First-principles data

formula  theory  interface energy per unit area [J m-2]
ZrSi2 on Si(110), with segregated Ca  r2SCAN meta-GGA  0.83
Er3Si5 on Si(001), with segregated Zr  r2SCAN meta-GGA  0.57